compound  symmetry  system  theory  remark  result
second transition state in the aqueous cleavage of the Si-N bond of Si(NH2)(OH)2-NHSiH3 (a cluster model of silicon nitride) by water  -  3 further explicit waters, in pure water, associative path; at this point: H transfer  B3LYP-D4/C-PCM  -  Si-N distance (bond to the leaving group) 1.897 Å; magnitude of the imaginary frequency 981 cm-1
SiH₂Cl* on Ni–Si-terminated NiSi(111) with 1.9 preadsorbed Cp groups per nm²  -  1.54 nm² cell  rev-vdW-DF2  this method missed its lab check on clean surfaces  formation energy (against SiH4(g), HCl(g) and H2(g)) -1.83 eV
SH⁺ + AlH₂ + 2e⁻ fragmentation channel of gas-phase AlH₂(SH) under electron impact  -  -  ωB97M-V//ωB97X-D3(BJ)  not checked against measurements  thermochemical threshold energy at 0 K 14.57 eV
intermetallic Lu₅NiPb₃  P6₃/mcm, no. 193  r2SCAN structure  r2SCAN meta-GGA  -  mean Fermi velocity 3.41 ×10⁵ m/s
atomic H adsorbed on bare cubic TaN(100), distorted  -  coverage 0.65 per nm²  r2SCAN+rVV10  distant slab atoms move, so it may depend on the cell's size; the thin slab distorts; the surface is metastable, as it has a lower form  deformation energy of the surface 0.35 eV; interaction energy of the deformed adsorbate and surface -3.24 eV; nonlocal dispersion term of the adsorption energy -0.02 eV; zero-point energy change on adsorption 0.19 eV; highest harmonic wavenumber of the adsorbate 1758 cm-1
interstitial H near the interface of nitrided SiO2 on the polar faces of 4H-SiC  -  1.2 Å into the amorphous SiO2 from interface 2, the C face, (000-1), of 4H-SiC against nitrided SiO2, bonded to 1 N at charge +1, bonded to 1 O at charge -1, Fermi level at the VBM of 4H-SiC, against H2 molecules  HSE06 hybrid DFT  one site in one model; its depth differs with its charge; not checked against measurements  formation energy (charge +1) -1.64 eV
an O vacancy near the interface of amorphous HfO2 on amorphous In3GaZn2O8  -  2.9 Å into the amorphous In3GaZn2O8 from interface 1, total charge 0, reaction: the O vacancy + H2 → 2 H on its cations  RPBE  one path at one site in one model; not checked against measurements  energy of the transition state relative to the neutral site alone and H2 in the gas 2.62 eV; energy of the final state relative to the neutral site alone and H2 in the gas 1.62 eV
rutile TiO2  P42/mnm  interstitial Ag  HSE06 hybrid DFT  a further charge may be stable; a lower state may be missing; this method missed its lab check  highest stable charge 3 e; lowest stable charge 0.00 e
Mg–W pair (neutral atoms, isolated)  -  lowest electronic state found, relative to the separate atoms  scalar-relativistic ωB97M-V  not checked against measurements; lacks spin-orbit coupling, which matters here  interaction energy (1.5 Å apart) 15.24 eV; interaction energy (1.6 Å apart) 11.08 eV; interaction energy (1.8 Å apart) 5.514 eV; interaction energy (2 Å apart) 2.338 eV; interaction energy (2.2 Å apart) 0.659 eV; interaction energy (2.4 Å apart) -0.154 eV
bixbyite diindium trioxide  -  Hf substitutional on In, in its lowest form at each charge  HSE06 hybrid DFT  not checked against measurements  change in formation energy at a hydrostatic volume change of -1.5% (charge +1, Fermi level at the valence band top) -17 meV; change in formation energy at a hydrostatic volume change of +1.5% (charge +1, Fermi level at the valence band top) 18 meV; change in formation energy at -2% biaxial strain in the (001) plane in the most favourable orientation (charge +1, Fermi level at the valence band top) 5 meV; change in formation energy at +2% biaxial strain in the (001) plane in the most favourable orientation (charge +1, Fermi level at the valence band top) 46 meV; change in formation energy at -1% strain under uniaxial stress along [110] in the most favourable orientation (charge +1, Fermi level at the valence band top) -3 meV; change in formation energy at +1% strain under uniaxial stress along [110] in the most favourable orientation (charge +1, Fermi level at the valence band top) 4 meV
amorphous WO₃ with 4.1 × 10¹⁴ OH/cm² (model of W native oxide)  -  reaction O-[C3H9Si]* + MoO2Cl2 → O-MoOCl2(O[C3H9Si])* at a full inhibitor layer of (dimethylamino)trimethylsilane (bound by SiMe3(NMe2) + H* → SiC3H9* + C2H7N; 2.7 per nm²), less one molecule per cell,, 1.46 nm² cell  r2SCAN+rVV10  one patch of a glass that a learned potential made  reacting Si-O distance at the transition state (shorter of two) 1.94 Å; reacting Si-O distance at the transition state (longer of two) 1.94 Å; reacting Mo-O distance at the transition state 3.20 Å
Si(100)-(2×1), with one H on each dimer atom  -  etch step (*Si)SiF3 + F2(g) → *SiF + SiF4(g) (F2 breaking the last Si-Si back bond; once the site has reacted with 2 HF), 1.18 nm² cell  HSE06-D3(BJ)//r2SCAN+rVV10  not checked against measurements  reaction energy (from the separated reactants to the separated products) -7.81 eV
oxidation of the SiGe model compound Si(GeH₃)(SiH₃)(OH)–H at the Si–H bond with HO₂⁻ in aqueous solution  -  3 further explicit waters, etchant at 1 mol/L, multistep oxidation  r2SCAN-D4/SMD//B3LYP-D4  this method missed its lab check; the change with temperature is unreliable  log10 of the Eyring rate per bond in s⁻¹ (80 °C, 1 mol/L of etchant) 7.7
an SnS-type monolayer of GeSe  -  at +4% biaxial strain, relaxed from a polar start  PBEsol with spin-orbit coupling  not checked against measurements  valence band maximum relative to the vacuum above (at 0.74 of the way from Γ to X) -4.906 eV; conduction band minimum relative to the vacuum above (at 0.79 of the way from Γ to X) -3.715 eV
gas-phase dissociative electron attachment e⁻ + MoMeCl4 → MoCl4 + CH3⁻  -  -  r2SCAN-D4//ωB97X-D3(BJ)  not checked against measurements  thermochemical threshold energy at 0 K 1.08 eV
α-cristobalite SiO2(101) with 4.9 F per nm²  -  N atom (bonded to 2 C and Si, and to Si of the surface) of intact adsorbed SiMe3(NMe2), coverage 0.61 per nm²  HSE06 ΔSCF on r2SCAN+rVV10 geometries  its lab check passed, but had no case like this  core-level N 1s binding energy (from the vacuum level of the adsorbate-free surface, calibrated to one measured line) 405.90 eV